{"compound": "monoclinic SrMgB2O5", "space_group": "P2_1/c", "system": "(100) facet", "method": "r²SCAN", "E_surf [J/m2]": 0.60}
{"compound": "tetragonal Pd3Te", "space_group": "I-4", "system": "(110) facet", "method": "r²SCAN", "adsorption energy of the undissociated CH4 molecule with the r²SCAN meta-GGA [eV]": -0.09}
{"compound": "monoclinic Ba3PtO4", "space_group": "C2/m", "method": "HSEsol", "calculated minimum direct band gap [eV]": 1.45, "calculated band-gap energy (incl. SOC) [eV]": 1.31, "crystal density [g/cm3]": 7.78, "formation energy with respect to competing phases [meV per atom]": -3}
{"compound": "cubic TbCu4Ag", "space_group": "F-43m", "method": "r²SCAN", "B0 [GPa]": 121}
{"compound": "orthorhombic indium(III) phosphate (InPO4)", "space_group": "Pnma", "method": "HSE", "calculated band gap [eV]": 4.87, "expt.": "InPO4 (Cmcm): band gap 3.8 eV"}
{"compound": "NaBaTiTaO6", "space_group": "F-43m", "system": "ion: Cu, by: interstitial, directions: 1", "method": "HSE06 (on a learned potential's structures, which DFT didn't relax again where its forces were small, with any size correction from that potential's own relaxations, and in HSE06's lattice)", "HSE06 migration barrier of interstitial Cu along the lowest-energy path [eV]": 2.41}
{"compound": "orthorhombic Ni5Pt3", "space_group": "Immm", "method": "r²SCAN", "largest atom-resolved magnetic moment [Bohr magnetons]": 0.93, "saturation magnetization [T]": 0.62, "absolute spin polarisation at the Fermi level [%]": 79, "E(lowest non-FM order) − E(FM) [meV per magnetic atom]": 43}
{"compound": "Cs2TlBiSe3", "space_group": "P-1", "method": "r2SCAN+rVV10", "B0 [GPa]": 12}
{"compound": "tetragonal BaCa8Y4Hf16Cu6Te12Se", "space_group": "P4/mmm", "method": "r²SCAN", "surface energy of the most stable facet and termination [J/m2]": 0.54, "work function Φ for the most stable facet and termination [eV]": 1.24}
{"compound": "orthorhombic ordered BeTe0.5Se0.5", "space_group": "Cmmm", "system": "(110) facet", "method": "r2SCAN+rVV10", "ionisation energy [eV]": 5.63}
{"compound": "tetragonal CsTa8Si2Te8", "space_group": "P4/m", "system": "spin-restricted", "method": "r2SCAN+rVV10", "formation energy from the elements [eV/atom]": -0.67}
{"compound": "trigonal Li6LaYAs4", "space_group": "P-3m1", "method": "optB86b-vdW", "calculated band gap [eV]": 0.33}
{"compound": "orthorhombic Cr3Si5B", "space_group": "Cmcm", "system": "H_i", "method": "r²SCAN", "single-atom hydrogen binding energy in the host [eV]": -1.52, "partial atomic volume of a single added H atom [Å³]": 3.8, "change in the cell's net magnetic moment due to a single hydrogen interstitial [Bohr magnetons]": 0.01}
{"compound": "triclinic LiY7Ni7TiF40", "space_group": "P1", "method": "r2SCAN+U", "remark": "the magnetic order is undecided", "net spin moment [μ_B/atom]": 0.04}
{"compound": "rhombohedral Sr3Lu4O9", "space_group": "R32", "method": "HSE", "calculated minimum direct band gap [eV]": 4.71}
{"compound": "tetragonal CaTc2Ge2", "space_group": "I4/mmm", "method": "r²SCAN", "largest atom-resolved magnetic moment [Bohr magnetons]": 0.96, "saturation magnetization [T]": 0.00, "absolute spin polarisation at the Fermi level [%]": 0.00, "E(lowest non-FM order) − E(FM) [meV per magnetic atom]": -7}